First-principles data

LiTl3Mn2Cl8 (space group P-3m1)
functional: r2SCAN+U+rVV10
Mn-projected spin moment magnitude from a calculation with spin-orbit coupling: 4.27 Bohr magnetons

Am(IO3)3 (space group P21/c)
functional: DFT-r2SCAN
electron m* at 2° relative to the a axis: 13 mₑ

Ag<sub>4</sub>BaGe (space group Cmcm)
functional: DFT-r2SCAN
electric field gradient (EFG) V<sub>zz</sub> at barium nuclei: 7.62 ×10²¹ V/m²
Ba quadrupolar asymmetry parameter η<sub>Q</sub>: 0.00
unsigned quadrupole coupling constant (QCC) of Ba: 43.5 MHz
highest-frequency Ba NQR line: 21.8 MHz
electric field gradient (EFG) V<sub>zz</sub> at germanium nuclei: -4.76 ×10²¹ V/m²
Ge quadrupolar asymmetry parameter η<sub>Q</sub>: 0.36

AuSbSn<sub>2</sub> (space group R3m)
functional: r2SCAN+rVV10
abs. cross section per particle volume (small sphere in water, 400–700 nm): 9.6 μm²/μm³
abs. cross section per particle volume (small sphere in water, 700–1350 nm): 2.4 μm²/μm³